Calculated properties

We ran r²SCAN on HfTa4W [C2/m] and found that its zz component of the Hf electric-field-gradient tensor in its principal axis system is -5.16 ×10²¹ V/m², its η$_{Q}$(Hf) is 0.13, its Hf quadrupolar coupling constant C$_{Q}$ (absolute value) is 421 MHz, its highest NQR transition frequency for Hf is 90.0 MHz, its zz component of the W electric-field-gradient tensor in its principal axis system is 4.48 ×10²¹ V/m² and its η$_{Q}$(W) is 0.61. When O$_{8}$P$_{2}$W [C2/m] is calculated with r2SCAN+rVV10, the b-axis electron effective mass is 0.46 m₀, the effective electron mass at 15° to the c direction is 6.7 m₀ and the electron effective mass at 15° from the normal to the bc plane is 28 m₀.